compound; space group; method; theoretical VBM–CBM gap [eV]
Li2CuAs; F-43m, #216; an optimally tuned hybrid with spin-orbit coupling; 1.41
Li3Mg2Be2Al3S10; P2_1, #4; HSE06; 5.12
Ag2SnTe2S; Cmc21; HSE06; 0.58
HgZn3S4; Pmn2_1, #31; r2SCAN; 1.75